First-principles data

PBEsol on HSE06 geometries run on zinc-blende GaAs (F-43m), Pt on Ga's site, charge -2, spin 1/2, about Cs symmetry finished: total spin population on the As atoms = 0.48 electrons, total spin population on the Ga atoms = 0.19 electrons, total spin population on the Pt atoms = 0.33 electrons
PBEsol on HSE06 geometries run on β-Ga₂O₃ (C2/m, monoclinic), S on the O site (S_{O}), charge +1, spin 1/2, on the O site with 3 Ga at a mean 1.91 Å, about C1 symmetry, nucleus: S with 3 Ga at 2.22 to 2.46 Å and 1 O at 2.54 Å, part of the defect and with the most spin (remark: this charge is never the stable one) finished: e²Qq/h of ³³S = -25.9 MHz, Voronoi spin population of the atom = 0.475 electrons
r2SCAN molecular dynamics run on pristine MgO(100), one impact of a neutral 25 eV Ar atom, incident along the normal, aimed at a point 0.1 Å from the highest Mg atom, on a line that passes 0.10 Å from Mg at the top and 0.09 Å from O 2.1 Å below the top, slab at 0 K, depths below the host's highest atom, negative above it (remark: one trajectory, not a mean) finished: instantaneous depth of the bombarding particle 1.2 fs into the trajectory = -4.02 Å, instantaneous depth of the bombarding particle 7.1 fs into the trajectory = -3.37 Å, instantaneous depth of the bombarding particle 13 fs into the trajectory = -2.72 Å, instantaneous depth of the bombarding particle 18.9 fs into the trajectory = -2.07 Å, instantaneous depth of the bombarding particle 25.3 fs into the trajectory = -1.43 Å, instantaneous depth of the bombarding particle 26.8 fs into the trajectory = -1.32 Å
r2SCAN+rVV10 run on Ca-W co-doped m-Hf₀.₅Zr₀.₅O₂ (P21/c), 3.12 cat% Ca and 3.12 cat% W, zero pressure, one Hf₁₅Zr₁₅CaWO₆₄ SQS (remark: not checked against measurements) finished: mean optical dielectric constant = 4.79